DFT results

Task: estimate the HSE06 on r2SCAN geometries result for a Ga atom (bonded to 5 O; 2.66 Å from the defect) at interstitial H (charge +1; as a hydroxyl; nearest metals Ga at 2.3 Å, Ga at 2.4 Å, Ga at 2.7 Å, Ga at 2.9 Å and Ga at 3.1 Å) in amorphous Ga-Zn oxide (Ga:Zn = 5:1) (remark: such values missed their lab check; a learned potential made the glass).
Answer: C_Q(⁷¹Ga) -23.5 MHz

Task: estimate the LAK on r2SCAN geometries result for a Ga atom (bonded to 4 O; 3.22 Å from the defect) at an O vacancy holding two H (charge 0; as two H on metals; the missing O was bonded to 3 Ga; nearest metals Ga at 1.7 Å, Ga at 2.1 Å, Ga at 2.9 Å, Ga at 3.2 Å and Ga at 3.5 Å) in glassy Ga₂O₃ (remark: such values missed their lab check; a learned potential made the glass).
Answer: C_Q(⁷¹Ga) -22.6 MHz

Task: estimate the r2SCAN result for a Ga atom (bonded to 4 O; to 5 O without the defect; 2.26 Å from the defect) at an O vacancy (charge +2; the missing O was bonded to 3 Ga; nearest metals Ga at 2.3 Å, Ga at 2.3 Å, Ga at 2.9 Å, Zn at 3.0 Å and Ga at 3.0 Å) in amorphous phase of In-Ga-Zn-O with 1:4:1 cation stoichiometry (remark: such values missed their lab check; a learned potential made the glass; includes a lasting rearrangement of the glass; the sign means little, as η is near 1).
Answer: C_Q(⁷¹Ga) -14.1 MHz and η (EFG) 0.97

Task: estimate the HSE06 on r2SCAN geometries result for a Ga atom (bonded to 4 O; 2.81 Å from the defect) at an O vacancy (charge +2; the missing O was bonded to 2 In and 1 Ga; nearest metals In at 2.2 Å, In at 2.3 Å, Ga at 2.8 Å, Ga at 3.3 Å and Ga at 3.5 Å) in amorphous indium-gallium oxide (1:2 In:Ga) (remark: such values missed their lab check; a learned potential made the glass; includes a lasting rearrangement of the glass).
Answer: C_Q(⁷¹Ga) 30.8 MHz